Relaxed structures from a DFT study of interstitial Zn at the Al core of the 30° Shockley partial in AlSb (F-43m)

They can include metastable forms and reference structures, such as a clean host or a free molecule. Learned potentials proposed many of the starting structures, and made any amorphous part.

The defect in the dipole's cell (Al288Sb288Zn, charge +2), relaxed in r2SCAN:
577
Lattice="23.3494 -21.4254 1.0394 22.1577 21.4254 -0.9375 0 0 17.4789" pbc="T T T"
Sb 13.612 10.24 -0.398
Al 16.153 11.123 -0.267
Al 31.292 11.134 -0.336
Sb 18.728 6.678 -0.213
Sb 26.305 6.667 -0.179
Al 21.256 7.56 -0.177
Al 28.814 7.563 -0.236
Sb 21.228 10.234 -0.194
Sb 28.786 10.23 -0.243
Al 23.751 11.121 -0.188
Sb 16.183 13.809 -0.243
Sb 23.754 13.795 -0.151
Al 18.724 14.688 -0.161
Al 26.271 14.687 -0.183
Sb 23.864 3.102 -0.09
Al 18.799 4.007 -0.139
Al 26.371 3.997 -0.113
Sb 18.794 17.367 -0.07
Sb 26.298 17.361 -0.102
Al 24.001 0.432 0.042
Al 16.574 0.452 0.048
Al 21.333 18.28 -0.043
Sb 14.119 -0.493 0.136
Al 14.142 -3.173 0.298
Al 29.251 -3.132 0.267
Zn 35.194 0.853 0.29
Sb 31.907 -7.573 0.425
Sb 34.455 -3.926 0.421
Al 11.684 -6.87 0.496
Al 34.44 -6.641 0.526
Sb 11.712 -4.241 0.506
Sb 9.136 -7.637 0.637
Al 6.643 -3.153 0.768
Al 37.022 -3.126 0.903
Sb 6.696 -0.461 0.924
Al 4.249 0.483 1.034
Sb 44.892 -0.464 1.158
Al 42.397 0.452 1.22
Sb 4.61 3.139 1.315
Sb 37.302 -0.465 1.432
Al 7.179 4.006 1.392
Sb 7.238 6.685 1.494
Al 37.618 4.085 1.594
Sb 37.622 6.742 1.644
Al 9.79 7.537 1.702
Sb 12.439 3.068 1.824
Sb 35.095 3.261 1.793
Al 32.564 7.645 1.819
Sb 32.563 10.297 1.837
Al 12.343 11.157 1.762
Sb 14.91 6.675 1.867
Sb 30.084 6.682 1.94
Sb 17.429 10.239 1.929
Sb 10.434 -0.673 1.993
Al 14.967 3.998 1.951
Al 30.142 4.01 1.997
Sb 22.522 6.669 2.016
Al 17.445 7.561 1.956
Al 25.04 7.557 2.006
Sb 25.009 10.229 1.994
Al 19.962 11.122 1.988
Al 27.525 11.116 1.951
Sb 19.98 13.799 2.025
Sb 27.518 13.785 1.985
Al 22.507 14.693 2.044
Sb 32.82 -0.44 2.104
Sb 20.074 3.111 2.069
Sb 27.644 3.107 2.074
Al 22.593 3.997 2.084
Sb 22.562 17.37 2.134
Al 25.086 18.279 2.111
Sb 25.282 -0.466 2.235
Al 20.242 0.444 2.246
Al 27.777 0.437 2.213
Al 22.923 -17.389 2.35
Sb 17.735 -0.453 2.293
Al 12.82 0.442 2.252
Sb 20.396 -18.296 2.383
Sb 22.993 -14.715 2.436
Al 25.524 -13.825 2.449
Sb 22.924 -4.02 2.378
Al 17.879 -3.124 2.404
Al 25.442 -3.136 2.387
Al 17.98 -13.802 2.498
Sb 17.977 -11.135 2.528
Sb 25.548 -11.148 2.481
Al 28.082 -10.264 2.531
Al 20.496 -10.249 2.481
Sb 20.469 -7.578 2.465
Sb 28.076 -7.583 2.502
Al 15.422 -6.705 2.548
Al 22.989 -6.693 2.45
Sb 15.378 -4.032 2.498
Sb 30.572 -4.006 2.486
Al 33.103 -3.09 2.545
Al 30.61 -6.692 2.584
Al 10.398 -3.287 2.616
Sb 33.165 -11.189 2.691
Al 12.934 -10.28 2.673
Sb 12.921 -7.622 2.708
Sb 35.716 -7.566 2.743
Al 7.871 -6.759 2.836
Sb 7.884 -4.095 2.901
Al 35.116 0.717 2.89
Al 38.268 -6.725 2.977
Al 8.158 0.453 2.997
Sb 38.334 -4.04 3.068
Al 40.897 -3.156 3.164
Sb 3.087 -0.465 3.228
Al 0.601 0.458 3.285
Sb 41.17 -0.483 3.397
Al 38.706 0.443 3.572
Sb 8.5 3.077 3.561
Sb 38.814 3.131 3.752
Al 11.078 3.903 3.943
Sb 11.073 6.607 3.916
Al 36.372 7.613 3.851
Al 33.84 4.154 4.023
Sb 33.839 6.796 3.978
Al 13.608 7.542 4.029
Sb 13.611 10.238 3.971
Al 31.298 11.152 4.037
Al 28.82 7.571 4.128
Sb 28.792 10.24 4.125
Al 16.152 11.118 4.105
Sb 16.18 13.802 4.132
Sb 16.253 3.108 4.177
Sb 31.407 3.105 4.175
Al 18.786 3.998 4.233
Sb 18.72 6.673 4.158
Sb 26.311 6.673 4.19
Al 21.249 7.559 4.193
Sb 21.227 10.234 4.176
Al 23.751 11.125 4.182
Sb 23.764 13.802 4.219
Al 18.719 14.685 4.213
Al 26.285 14.697 4.186
Al 31.545 0.424 4.325
Sb 23.872 3.106 4.278
Al 26.378 4.002 4.251
Sb 18.782 17.364 4.309
Sb 26.339 17.375 4.267
Al 21.319 18.274 4.333
Sb 21.534 -0.457 4.425
Sb 29.048 -0.466 4.41
Al 16.407 0.446 4.443
Al 24.034 0.438 4.412
Sb 24.168 -18.29 4.527
Al 26.706 -17.387 4.546
Al 19.171 -17.385 4.592
Sb 26.782 -14.712 4.637
Al 21.742 -13.817 4.63
Sb 24.261 -7.581 4.643
Sb 19.15 -4.021 4.585
Sb 26.731 -4.026 4.592
Al 21.66 -3.127 4.555
Al 29.254 -3.131 4.635
Sb 13.879 -0.473 4.561
Sb 19.22 -14.711 4.668
Al 29.323 -13.83 4.708
Sb 21.754 -11.142 4.663
Sb 29.36 -11.146 4.728
Al 16.722 -10.253 4.725
Al 24.28 -10.256 4.662
Sb 16.698 -7.586 4.716
Al 19.21 -6.692 4.652
Al 26.789 -6.701 4.672
Al 14.099 -3.141 4.671
Sb 14.215 -11.16 4.82
Al 31.9 -10.263 4.85
Sb 31.917 -7.564 4.792
Sb 34.49 -3.916 4.79
Al 11.624 -6.692 4.874
Al 34.452 -6.632 4.893
Sb 11.59 -3.998 4.889
Sb 9.126 -7.61 5.01
Al 6.707 -3.159 5.133
Sb 6.971 -0.477 5.239
Al 37.075 -3.13 5.256
Al 4.442 0.452 5.374
Sb 44.853 -0.47 5.549
Al 35.136 0.722 5.476
Al 42.374 0.454 5.618
Sb 37.461 -0.496 5.737
Sb 4.637 3.124 5.676
Al 7.196 3.997 5.742
Sb 7.248 6.68 5.851
Al 37.628 4.117 5.955
Sb 37.638 6.767 6.021
Al 9.795 7.538 6.064
Al 12.343 11.157 6.13
Sb 12.399 3.042 6.217
Sb 35.131 3.281 6.156
Sb 14.897 6.658 6.242
Al 32.574 7.629 6.186
Sb 32.566 10.284 6.203
Al 14.944 3.974 6.33
Al 30.135 4.015 6.347
Sb 30.086 6.686 6.305
Al 17.436 7.551 6.329
Sb 17.425 10.232 6.302
Al 27.522 11.113 6.318
Sb 20.076 3.112 6.434
Sb 27.642 3.106 6.442
Al 22.593 4 6.447
Sb 22.522 6.671 6.383
Al 25.038 7.558 6.372
Sb 25.007 10.229 6.362
Al 19.959 11.118 6.359
Sb 19.98 13.797 6.396
Sb 27.513 13.781 6.359
Al 22.508 14.693 6.412
Sb 32.932 -0.414 6.509
Sb 22.567 17.37 6.5
Al 25.091 18.284 6.47
Sb 17.756 -0.46 6.594
Sb 25.295 -0.462 6.616
Al 20.253 0.444 6.578
Al 27.798 0.437 6.586
Al 22.927 -17.385 6.725
Sb 20.403 -18.294 6.76
Sb 22.993 -14.711 6.808
Al 25.522 -13.815 6.821
Sb 20.473 -7.571 6.841
Al 22.994 -6.689 6.823
Sb 15.379 -4.04 6.838
Sb 22.93 -4.016 6.753
Sb 30.587 -4 6.848
Al 17.878 -3.129 6.757
Al 25.449 -3.132 6.758
Al 12.666 0.424 6.804
Al 17.994 -13.788 6.868
Sb 17.984 -11.123 6.904
Sb 25.55 -11.139 6.851
Al 28.084 -10.258 6.902
Al 20.503 -10.242 6.854
Sb 28.082 -7.577 6.871
Al 15.426 -6.711 6.901
Al 33.117 -3.074 6.897
Al 12.934 -10.287 7.002
Sb 12.924 -7.63 7
Al 30.616 -6.687 6.951
Sb 33.166 -11.189 7.058
Sb 35.715 -7.568 7.113
Al 7.864 -6.764 7.219
Al 10.373 -3.281 7.192
Sb 7.862 -4.106 7.31
Al 38.267 -6.731 7.353
Sb 38.33 -4.048 7.448
Al 40.889 -3.154 7.546
Sb 3.12 -0.457 7.532
Al 0.624 0.457 7.623
Al 8.002 0.481 7.554
Sb 10.37 -0.665 7.809
Sb 41.141 -0.478 7.802
Al 38.682 0.486 7.898
Sb 8.462 3.109 7.951
Sb 38.822 3.154 8.112
Al 36.368 7.644 8.218
Al 11.055 3.919 8.324
Al 33.838 4.124 8.333
Sb 11.064 6.619 8.289
Sb 13.611 10.241 8.34
Sb 33.85 6.776 8.352
Al 13.603 7.545 8.399
Al 31.291 11.137 8.401
Sb 16.275 3.109 8.544
Sb 31.391 3.144 8.545
Sb 18.727 6.679 8.527
Al 28.811 7.566 8.493
Sb 21.227 10.234 8.547
Sb 28.785 10.232 8.492
Al 16.153 11.119 8.478
Sb 16.182 13.805 8.508
Sb 23.859 3.103 8.644
Al 18.797 4.008 8.6
Al 26.364 4.001 8.614
Sb 26.302 6.67 8.557
Al 21.254 7.56 8.563
Al 23.75 11.121 8.552
Sb 23.754 13.795 8.591
Al 18.722 14.688 8.584
Al 26.271 14.686 8.557
Sb 26.299 17.361 8.64
Al 31.603 0.485 8.661
Sb 18.79 17.368 8.683
Al 21.331 18.278 8.704
Sb 21.489 -0.455 8.795
Sb 29.109 -0.457 8.772
Al 23.997 0.433 8.773
Al 16.572 0.453 8.787
Sb 24.177 -18.292 8.896
Al 26.716 -17.391 8.906
Al 21.646 -3.125 8.922
Sb 14.117 -0.492 8.875
Al 19.182 -17.378 8.966
Sb 19.226 -14.705 9.04
Sb 26.785 -14.715 8.999
Al 21.747 -13.813 9.002
Sb 21.76 -11.139 9.034
Al 24.285 -10.252 9.034
Sb 24.269 -7.577 9.012
Al 19.199 -6.686 9.022
Al 26.797 -6.695 9.041
Sb 19.134 -4.014 8.956
Sb 26.745 -4.017 8.96
Al 14.142 -3.173 9.037
Al 29.272 -3.128 8.999
Al 29.328 -13.842 9.071
Sb 29.359 -11.156 9.096
Al 16.714 -10.244 9.095
Sb 16.683 -7.576 9.089
Sb 14.193 -11.12 9.192
Al 31.898 -10.272 9.219
Sb 31.909 -7.573 9.163
Al 11.684 -6.87 9.235
Sb 11.712 -4.241 9.244
Sb 34.462 -3.936 9.157
Al 34.443 -6.649 9.266
Sb 9.136 -7.635 9.375
Al 6.643 -3.152 9.509
Al 37.031 -3.157 9.621
Sb 6.698 -0.461 9.669
Al 4.251 0.483 9.782
Sb 44.889 -0.465 9.917
Sb 37.336 -0.48 10.009
Al 42.393 0.451 9.996
Sb 4.61 3.138 10.058
Al 7.179 4.005 10.132
Sb 7.237 6.684 10.234
Al 37.643 4.117 10.322
Sb 37.629 6.767 10.381
Al 9.789 7.536 10.441
Al 35.08 0.73 10.483
Sb 35.111 3.327 10.527
Al 32.569 7.64 10.545
Al 12.342 11.152 10.502
Sb 12.439 3.068 10.564
Sb 14.91 6.676 10.607
Sb 32.564 10.293 10.569
Sb 10.436 -0.674 10.733
Al 14.967 3.998 10.691
Al 30.11 4.032 10.722
Sb 30.08 6.698 10.673
Al 17.445 7.561 10.699
Al 25.04 7.557 10.744
Sb 17.429 10.239 10.674
Sb 25.01 10.228 10.733
Al 19.962 11.121 10.73
Al 27.526 11.115 10.689
Sb 27.52 13.784 10.723
Sb 20.073 3.111 10.807
Sb 27.626 3.108 10.803
Al 22.592 3.997 10.821
Sb 22.522 6.669 10.755
Sb 19.98 13.799 10.768
Al 22.507 14.692 10.786
Sb 32.811 -0.467 10.93
Al 27.782 0.439 10.92
Sb 22.563 17.368 10.878
Al 25.087 18.277 10.853
Sb 17.733 -0.453 11.031
Sb 25.285 -0.466 10.958
Al 12.821 0.442 10.992
Al 20.239 0.444 10.983
Sb 20.406 -18.296 11.134
Al 22.931 -17.388 11.097
Sb 22.926 -4.018 11.115
Al 17.878 -3.124 11.143
Al 25.445 -3.134 11.121
Sb 22.995 -14.714 11.179
Al 17.99 -13.791 11.237
Al 25.525 -13.824 11.19
Sb 25.549 -11.147 11.221
Al 20.5 -10.244 11.22
Sb 20.472 -7.574 11.203
Sb 28.076 -7.583 11.242
Al 22.992 -6.69 11.188
Sb 15.378 -4.032 11.237
Sb 30.573 -4.012 11.226
Sb 17.981 -11.126 11.267
Al 28.082 -10.265 11.27
Al 15.422 -6.705 11.287
Al 30.61 -6.699 11.324
Al 33.115 -3.133 11.295
Sb 33.163 -11.191 11.431
Al 12.934 -10.281 11.411
Sb 12.921 -7.622 11.447
Al 10.399 -3.288 11.356
Sb 35.712 -7.572 11.486
Al 7.872 -6.759 11.575
Sb 7.885 -4.096 11.641
Al 38.259 -6.718 11.721
Al 8.162 0.453 11.739
Sb 38.31 -4.029 11.82
Al 40.873 -3.147 11.907
Sb 3.084 -0.467 11.974
Al 0.597 0.456 12.038
Sb 41.064 -0.464 12.141
Al 38.578 0.486 12.261
Sb 8.502 3.077 12.301
Sb 38.798 3.155 12.493
Al 36.368 7.612 12.594
Al 11.079 3.903 12.682
Al 33.79 4.161 12.713
Sb 11.074 6.608 12.656
Sb 33.831 6.8 12.715
Sb 13.611 10.239 12.712
Al 13.608 7.542 12.769
Al 16.15 11.125 12.847
Al 31.301 11.147 12.774
Sb 16.255 3.108 12.917
Sb 31.358 3.143 12.904
Sb 18.722 6.671 12.898
Sb 26.311 6.672 12.928
Al 21.251 7.556 12.933
Al 28.818 7.574 12.869
Sb 21.229 10.232 12.916
Sb 28.793 10.242 12.864
Al 23.753 11.122 12.922
Sb 16.174 13.813 12.876
Al 26.287 14.694 12.926
Al 31.472 0.48 13.048
Sb 23.869 3.105 13.015
Al 18.788 3.996 12.974
Al 26.373 4.002 12.991
Sb 23.766 13.799 12.958
Al 18.715 14.691 12.951
Sb 18.772 17.371 13.046
Sb 26.342 17.373 13.007
Sb 29.009 -0.471 13.132
Al 24.034 0.436 13.139
Al 21.311 18.276 13.071
Sb 21.534 -0.459 13.158
Al 16.409 0.445 13.184
Sb 24.168 -18.293 13.275
Al 19.165 -17.384 13.334
Al 26.706 -17.389 13.29
Sb 19.15 -4.022 13.324
Sb 26.725 -4.028 13.329
Al 21.659 -3.129 13.292
Sb 13.88 -0.473 13.301
Sb 19.215 -14.71 13.41
Sb 26.78 -14.714 13.379
Al 21.739 -13.818 13.37
Al 29.321 -13.834 13.448
Sb 21.752 -11.143 13.403
Al 24.277 -10.258 13.402
Sb 24.258 -7.583 13.382
Al 19.209 -6.693 13.391
Al 26.786 -6.704 13.411
Al 14.099 -3.142 13.411
Al 29.248 -3.136 13.372
Sb 29.355 -11.151 13.469
Al 16.72 -10.255 13.465
Sb 16.697 -7.587 13.456
Sb 31.907 -7.575 13.536
Sb 34.468 -3.944 13.547
Sb 14.212 -11.162 13.561
Al 31.896 -10.271 13.59
Al 11.625 -6.694 13.614
Al 34.442 -6.653 13.64
Sb 11.591 -3.999 13.629
Sb 9.128 -7.614 13.748
Al 6.71 -3.161 13.873
Al 37.03 -3.105 14.002
Sb 6.975 -0.478 13.978
Al 4.447 0.45 14.113
Sb 44.808 -0.466 14.284
Sb 37.253 -0.436 14.405
Al 42.314 0.452 14.354
Sb 4.64 3.122 14.417
Al 7.197 3.997 14.482
Sb 7.248 6.679 14.591
Al 37.585 4.104 14.705
Sb 35.061 3.321 14.841
Sb 37.624 6.757 14.766
Al 9.795 7.538 14.804
Al 32.573 7.628 14.932
Sb 32.566 10.283 14.943
Al 12.343 11.155 14.872
Sb 12.4 3.042 14.957
Sb 14.898 6.657 14.982
Sb 30.081 6.693 15.049
Sb 17.426 10.232 15.039
Al 14.945 3.974 15.07
Al 30.121 4.025 15.109
Sb 22.524 6.668 15.123
Al 17.437 7.551 15.067
Al 25.041 7.555 15.113
Sb 25.009 10.226 15.103
Al 19.96 11.119 15.097
Al 27.524 11.111 15.061
Sb 19.981 13.798 15.13
Sb 27.514 13.779 15.1
Al 22.509 14.693 15.149
Sb 32.723 -0.478 15.198
Sb 20.079 3.11 15.174
Sb 27.633 3.105 15.183
Al 22.597 3.997 15.19
Sb 22.567 17.37 15.233
Al 25.091 18.284 15.205
Sb 17.76 -0.46 15.333
Al 20.258 0.442 15.318
Al 27.773 0.435 15.323
Sb 25.276 -0.466 15.35
Al 35.053 0.737 15.351
Sb 20.385 -18.299 15.504
Al 22.913 -17.39 15.467
Sb 22.985 -14.716 15.548
Sb 22.924 -4.02 15.492
Al 17.88 -3.13 15.497
Al 25.442 -3.136 15.497
Al 12.668 0.424 15.544
Al 17.981 -13.795 15.61
Al 25.514 -13.822 15.561
Sb 17.978 -11.129 15.644
Sb 25.542 -11.147 15.591
Al 28.076 -10.269 15.643
Al 20.497 -10.247 15.594
Sb 20.469 -7.576 15.58
Sb 28.067 -7.59 15.612
Al 15.427 -6.712 15.641
Al 22.989 -6.693 15.562
Sb 15.38 -4.04 15.577
Sb 30.551 -4.025 15.594
Al 33.074 -3.109 15.645
Al 12.934 -10.29 15.744
Sb 12.924 -7.631 15.74
Al 30.599 -6.707 15.694
Sb 33.166 -11.19 15.798
Sb 35.714 -7.569 15.858
Al 10.374 -3.282 15.932
Al 7.866 -6.768 15.958
Sb 7.864 -4.109 16.049
Al 38.258 -6.705 16.092
Sb 38.31 -4.013 16.19
Al 40.878 -3.145 16.283
Sb 3.115 -0.456 16.262
Al 0.616 0.457 16.345
Al 8.005 0.481 16.292
Sb 10.371 -0.666 16.547
Sb 41.068 -0.469 16.538
Al 38.559 0.429 16.641
Sb 8.464 3.109 16.691
Sb 38.772 3.111 16.853
Sb 11.065 6.619 17.029
Al 36.36 7.638 16.966
Al 11.056 3.919 17.064
Al 33.842 4.137 17.075
Sb 33.838 6.787 17.11
Al 13.604 7.545 17.139
Sb 16.276 3.108 17.284
Sb 31.398 3.127 17.28
Al 31.521 0.455 17.382
Sb 21.492 -0.456 17.538
Sb 29.04 -0.465 17.525
Sb 24.174 -18.294 17.631
Al 26.714 -17.392 17.644
Al 19.138 -17.399 17.703
Sb 26.784 -14.717 17.737
Al 21.732 -13.825 17.742
Sb 19.133 -4.015 17.696
Sb 26.729 -4.028 17.702
Al 21.646 -3.126 17.663
Sb 19.208 -14.723 17.779
Al 29.327 -13.843 17.811
Sb 29.358 -11.157 17.836
Sb 21.751 -11.149 17.773
Al 24.276 -10.261 17.774
Al 16.712 -10.247 17.837
Sb 16.682 -7.578 17.83
Sb 24.26 -7.585 17.753
Al 19.198 -6.688 17.762
Al 26.787 -6.703 17.783
Sb 14.193 -11.125 17.935
Al 31.897 -10.272 17.959
